DFT results

| compound | space group | system | method | remark | formation energy [eV] |
|---|---|---|---|---|---|
| GaCCl | P-3m1 | neutral Ga interstitial, 24-atom cell, from the pure elements | DFT (PBE) | doubtful: it includes the strain energy of another functional's geometry | 1.0 |
| CdZn2Te3 | Cm | neutral Cd vacancy (site 1 of 2), 36-atom cell, from the pure elements | RPBE | doubtful: it includes the strain energy of another functional's geometry | 1.7 |
| ZrTi3O8 | C222 | neutral Ti interstitial, 36-atom cell, from the pure elements | SevenNet-l3i5 (machine-learned potential) | - | -0.6 |
| SnZnSe2 | R3m | point defect Sn_{Se}[0] (next to 3 Sn), 28 atoms per supercell, pure elements as reference | optB86b-vdW | doubtful: it includes the strain energy of another functional's geometry | 1.4 |
| GaAl2BN4 | Pm | point defect V_{N}[0] (next to 4 Al), 32 atoms per supercell, pure elements as reference | r²SCAN+rVV10 | - | 6.2 |
| YGaAl4N6 | Cm | point defect N_{i}[0], 36 atoms per supercell, pure elements as reference | PET-OMat-S (machine-learned potential) | - | 2.9 |
| MoCrAlC | P63mc | point defect V_{Cr}[0], 32 atoms per supercell, pure elements as reference | DFT (PBEsol) | - | 1.6 |
| In2Al3SbAs4 | P1 | point defect V_{Al}[0] (site 1 of 3), 30 atoms per supercell, pure elements as reference | DFT (PBE) | - | 1.9 |